compound & method & ρ [g/cm³] & formation energy with respect to competing phases [meV atom⁻¹] & crystal binding energy relative to isolated atoms [eV/atom] \\
\hline
pyrite-type manganese diselenide & r²SCAN+rVV10 & 5.48 & 50 & 3.59 \\